DFT results

aqueous cleavage of the Si-O bond of Si(CH2Cl)(OH)2-OSiH3 (a cluster model of a low-k film or a silane's monolayer) by HF, explicit solvation by 3 further H2O, 1 mol dm⁻³ etchant, by an associative mechanism by r2SCAN-D4/SMD//B3LYP-D4 (remark: this method missed its lab check) -> Gibbs free energy of the reactant complex relative to the separated reactants at 25 °C 10.6 kJ/mol, free energy of activation from the separated reactants to the first transition state at 25 °C (Si–F bond formation with 2 hydrogen transfers) 45.1 kJ/mol, relative Gibbs energy of intermediate 1 (adduct, 25 °C, separated reactants = 0) 46.4 kJ/mol, Gibbs free energy change from the separated reactants to the second intermediate, an adduct, at 25 °C 45.4 kJ/mol, Gibbs free energy of the product complex relative to the separated reactants at 25 °C 10.4 kJ/mol
a-SiO2 (4.1 OH/nm²), reaction O-H* + Ru(C6H6)(chd) → O-Ru(chd)(C6H6·H)* (Ru(C6H6)(chd) = (benzene)(1,3-cyclohexadiene)ruthenium), lateral cell area: 1.45 nm² by r2SCAN+rVV10 (remark: one patch of a glass that a learned potential made; the slab has a lower form) -> H–C bond length of the newly formed bond in the product 1.09 angstrom, Ru–O bond length of the newly formed bond in the product 2.17 angstrom
nickel monoaluminide (Pm-3m), argon diffusing interstitially, at the energy maximum along the 3D migration pathway, 2 Ni and 3 Al around Ar, host Al pushed off regular sites by r²SCAN -> Bader charge on Ar -0.53 e, Ar Bader volume 13.9 Å3
conversion of Si2H6* + F* into SiH3SiH2* + HF* on the Si-terminated IrSi(011) slab (bulk cell with b < a < c) by RPBE//rev-vdW-DF2 (remark: not checked against measurements; an adsorbate has partly split) -> reaction energy with each species adsorbed separately -0.29 eV
cyclo[CH2CH2CH2CH2CHCH] adsorbed on Ru/Si-terminated CsCl-type RuSi(110) by detailed balance with unit sticking on r2SCAN+rVV10//rev-vdW-DF2 (remark: the same calculation in rev-vdW-DF2 missed its lab check on binding energies) -> log10 of the desorption rate constant in s⁻¹ at 200 °C 6.7, log10 of the desorption rate constant in s⁻¹ at 300 °C 8.5, log10 of the desorption rate constant in s⁻¹ at 400 °C 9.7
amorphous InGaZnO4 with a low mass density of 5.24 g cm⁻³, Zn atom (neighbours O at 1.90, 1.98, 1.99 and 2.20 Å; nearest metal Zn at 3.06 Å; 2.6 Å from the defect) at interstitial H (charge +1; as a hydroxyl; nearest metals Zn at 2.6 Å, In at 2.6 Å, In at 2.7 Å, Zn at 2.9 Å and Zn at 3.1 Å) by r²SCAN (remark: not checked against measurements; a learned potential made the glass; without the cell's charged background, about 0.2 eV higher per unit of positive charge; with the core hole its sign may differ) -> Zn 1s binding energy shift without final-state effects, relative to the Zn average in the defect-free film 0.24 eV, defect-induced initial-state shift in the Zn 1s binding energy of the same atom 0.54 eV
polar orthorhombic (Pca21) ZrO2 with Y on 6.25% of the cation sites and Ta on 6.25% of the cation sites, (001) film at 0% biaxial strain, one quasi-random Zr28Y2Ta2O64 cell by LDA (remark: not checked against measurements) -> mean static dielectric constant at fixed strain 24.9, ε_zz^S (static, z along the film normal) 25.8, tr(ε_∞)/3 5.49, static dielectric constant along the long a axis at fixed strain 21.5, ε_b at fixed strain (static) 27.2, static dielectric constant parallel to the polarization axis c at constant strain 25.8
Pt3I8 (P41212) by RPBE//rev-vdW-DF2 (remark: not checked against measurements) -> heat of formation at 298 K from solid platinum and I2 gas at 1 bar, with harmonic phonons -0.123 eV per atom
AlN(10-10), with one OH on each top Al and one H on each top N, after replacing 6.5 OH per nm² by F, lateral cell area of 0.93 nm² by r2SCAN+rVV10 (remark: the starting surface has a lower form) -> back bonds broken per computational cell 0.0
atomic oxygen adsorbed on ruthenium (0001) with oxygen preadsorbed at 7.5 atoms/nm², simulation cell of 1.59 nm² in the surface plane by RPBE//rev-vdW-DF2 (remark: the same calculation in rev-vdW-DF2 missed its lab check on clean surfaces; the clean surface's cell may differ in width) -> shift in adsorption energy vs. the clean surface (positive if weaker) 0.67 eV
In-Ga-O in the amorphous phase (In:Ga at. ratio 1:1), 13 non-hydroxyl O atoms (those within 4 Å of the defect) at interstitial H (charge +1; as a hydroxyl; nearest metals In at 2.6 Å, In at 2.7 Å, In at 2.7 Å, In at 3.0 Å and Ga at 3.0 Å) by r²SCAN (remark: not checked against measurements; a learned potential made the glass; includes a lasting rearrangement of the glass; without the cell's charged background, about 0.2 eV higher per unit of positive charge) -> mean O 1s binding energy shift in the initial-state approximation, relative to the same atoms without the defect -0.04 eV
polar orthorhombic (Pca21) ZrO2, (111) film at +2% biaxial strain, uniform polarization reversal with the polar and spacer layers swapping roles by r2SCAN+rVV10 (remark: not checked against measurements; another path to the same state is lower) -> polarization reversal barrier 78.1 meV per formula unit
SiMe3Cl adsorbed on fluorinated rutile TiO2(110), with 5.2 terminal F and 5.2 bridging F per nm², molecularly adsorbed at 0.87 per nm² by HSE06-D3//r2SCAN+rVV10 (remark: not checked against measurements; depends on the slab's thickness; the surface is metastable, as it has a lower form) -> ΔE_ads (negative means binding) -0.49 eV
Li single atom on pristine 1H-phase MoS2 monolayer, free-standing, adsorbed state, 81-atom supercell of the sheet by HSE06+rVV10 on r2SCAN+rVV10 geometries (remark: the spin state depends on the k-mesh) -> top filled electronic level, measured from the vacuum level on the side where the atom sits -4.09 eV, lowest unoccupied molecular orbital (LUMO) energy with respect to the vacuum on the atom's side of the sheet -3.80 eV
the Al adatom on Al/Y-terminated D019 Al3Y(10-10), ideal cut, lowest-energy termination by r2SCAN + transition-state theory with r2SCAN vibrations (remark: this method missed its lab check on pure metals' adatoms) -> log₁₀(D_⊥ / cm² s⁻¹) of the defect at 300 °C, perpendicular to [001] -23.1, decimal logarithm of the thickness-weighted surface mass diffusivity δD in cm³/s at 100 °C, across [001], in the stoichiometric crystal -45.0, decimal logarithm of the thickness-weighted surface mass diffusivity δD in cm³/s at 300 °C, across [001], in the stoichiometric crystal -32.3, decimal logarithm of the thickness-weighted surface mass diffusivity δD in cm³/s at 400 °C, across [001], in the stoichiometric crystal -28.8
gas-phase abstraction Ir(EtCp)(cod) + OH → Ir(cyclo[CH2CH2CHCHCH2CHCHCH])(EtCp) + H2O, cod: 1,5-cyclooctadiene by transition-state theory with Eckart tunneling on PW6B95-D3(BJ)//ωB97X-D3(BJ) (remark: not checked against measurements; overstated, as the saddle lies below the reactants) -> log10 k at 100 °C (high-pressure limit, k in cm³ molecule⁻¹ s⁻¹) -10.2, log10 k at 200 °C (high-pressure limit, k in cm³ molecule⁻¹ s⁻¹) -10.8, log10 k at 300 °C (high-pressure limit, k in cm³ molecule⁻¹ s⁻¹) -11.2, log10 k at 400 °C (high-pressure limit, k in cm³ molecule⁻¹ s⁻¹) -11.4
aluminium (Fm-3m), (3 -1 1)-oriented surface, off-cut from (100), not reconstructed by r2SCAN+rVV10 on rescaled PBEsol geometries (remark: not checked against measurements) -> surface energy σ 1.30 J/m²
reaction RuO4* → RuO3* + O* on Al-terminated RuAl(100) precovered with 16.7 O per nm², simulation cell of 1.07 nm² in the surface plane by RPBE//rev-vdW-DF2 (remark: the surface itself rearranges; the layer rearranges into a lower form than its reference; an adsorbed state may be short-lived; the layer has a lower arrangement that the search missed; a reactant or product has no intact minimum) -> E_a of the reverse step, with the products adsorbed apart as the reference 2.14 eV
Mo(110)-(2×1)-O (θ = 1/2, 3-fold hollow sites), B atom (bonded to 4 H and B; 1.9 Å above the adsorbate-free surface's top heavy atom) of intact adsorbed B2H6, 0.89 nm⁻² coverage by RPBE ΔSCF on r2SCAN+rVV10 geometries (remark: not checked against measurements; at best metastable, as a reacted form is lower) -> E_B(B 1s) + Φ(adsorbate-free surface) − E_B(B 1s, B bonded to 4 H and B in B2H6 gas) -1.93 eV
In-Zn-O in the amorphous phase (In:Zn at. ratio 1:3), O atom (neighbours Zn at 1.98 Å (which has 4 O), Zn at 2.06 Å (5 O), Zn at 2.08 Å (4 O), In at 2.36 Å (4 O); 2.64 Å from the defect) at an O vacancy (charge +1; the missing O was bonded to 1 In and 3 Zn; nearest metals In at 1.9 Å, Zn at 2.0 Å, Zn at 2.1 Å, Zn at 2.3 Å and Zn at 3.4 Å) by r²SCAN (remark: a learned potential made the glass; it may ionize in a larger cell; this form is never the stable one in HSE06) -> local s spin magnetization inside the PAW sphere 0.007 electrons, p spin population ρ_p inside the atom's PAW sphere 0.061 electrons
gas-phase dissociation iPr-amd → CH3CHNC(CH3)NCH(CH3)2 + CH3, parent molecule: the neutral radical of the N,N'-diisopropylacetamidinato ligand by r2SCAN-D4//ωB97X-D3(BJ) (remark: not checked against measurements) -> energy required to break the bond at T = 0 K 1.07 eV
amorphous indium gallium oxide (In:Ga = 1:5 in atomic ratio) with interstitial hydrogen, N = 180 atoms, sample 2 by r²SCAN (remark: a learned potential made the glass; the activation energy is too high, to judge by measurements) -> long-range migration barrier from the lowest-energy site, charge state +1 1.35 eV
elemental silicon, (Sn_Si–C_i) defect complex, -1 charge state, S = 1/2, symmetry close to Cs by PBEsol on HSE06 geometries (remark: probably depends on the cell's size) -> integrated spin density summed over all C sites 0.00 electrons, integrated spin density summed over all Si sites 0.97 electrons, integrated spin density summed over all Sn sites 0.03 electrons
process e⁻ + MnI(CO)3 → MnI(CO)2⁻ + CO (DEA, gas phase) by B2GP-PLYP-D3(BJ)//ωB97X-D3(BJ) (remark: not checked against measurements; the double hybrid and the other functionals disagree; a ground state's spin is unsure) -> 0 K thermochemical threshold energy 0.09 eV
gas-phase reaction Si(iPr)4 → SiH(iPr)3 + propene by ωB97M-V//PBE0-D3(BJ) (remark: not checked against measurements) -> ΔrH(298 K) 106.2 kJ/mol, free energy change ΔG for the reaction at 298 K, 1 bar 46 kJ/mol, free energy change ΔG for the reaction at 500 K, 1 bar 5 kJ/mol, free energy change ΔG for the reaction at 700 K, 1 bar -36 kJ/mol
gaseous MoCl3(PMe3)⁺, triplet, cation of: trichloro(trimethylphosphine)molybdenum by ωB97X-D3(BJ) -> center-to-ligand Mo-Cl separation 2.205 angstrom, distance between Mo and P 2.394 angstrom, smallest angle between two Mo–Cl bonds at the same Mo atom 119 deg, widest Cl–Mo–Cl angle 120 deg, chlorine–molybdenum–phosphorus angle 94 deg
B-doped silica glass with B/Si = 4/15 (simulated as Si30B8O72), reaction Si-O + H2O → Si-OH + H-O of one molecule with one Si-O bond, encounter complex before reaction at one typical 1.62 Å bond, first shell of attacked Si: 4 O, of departing O: 2 Si, angle at O 136° by r2SCAN+rVV10 (remark: the glass is a bond-switching model) -> partial charge of the attacked silicon from Bader analysis 3.28 e, atoms-in-molecules (AIM) net charge of the leaving oxygen -1.63 e, partial charge (Bader) on the molecule's O -1.26 e, Bader charge on the transferred H atom 0.62 e
aqueous-phase reaction SiH(GeH3)(SiH3)-SiH3 + OH⁻ (Si–Si cleavage, SiGe cluster model), explicit solvation by 3 further H2O, 1 mol dm⁻³ etchant, by an associative mechanism by PBE0-D3(BJ)/SMD//B3LYP-D4 (remark: this method missed its lab check) -> Gibbs free energy barrier at 25 °C (largest rise from the reactants or any preceding minimum) 67.1 kJ/mol, log10 of the reaction rate per bond in 1/s from the Eyring equation at 25 °C with 1 M etchant 1.0
SF6 on hydroxyl-covered rutile SnO2 (110) with μ1-OH and bridging OH densities of 4.7 and 4.7 nm⁻², respectively, molecularly adsorbed at 0.78 per nm² by ωB97M-V//r2SCAN+rVV10 (remark: not checked against measurements; depends on the slab's thickness) -> ΔE_ads (negative means binding) -0.29 eV
amorphous In-Ga-Zn oxide (In:Ga:Zn = 3:1:1), O atom (bonded to 3 In at 2.12 to 2.15 Å), defect-free, quenched sample 3 by HSE06 on r2SCAN geometries (remark: such values missed their lab check; a learned potential made the glass) -> ¹⁷O C_Q 4.97 MHz
gas-phase reaction AlHCl2 → AlHCl + Cl by ωB97M(2)//PBE0-D3(BJ) (remark: not checked against measurements) -> heat of reaction, ΔH, at 298 K 492.8 kJ/mol
O-precovered Rh(111) (6.0 O per nm²) with adsorbed O2, simulation cell of 1.01 nm² in the surface plane by RPBE//rev-vdW-DF2 (remark: the same calculation in rev-vdW-DF2 missed its lab check on clean surfaces; an adsorbed state may be short-lived) -> shift in adsorption energy vs. the clean surface (positive if weaker) 0.47 eV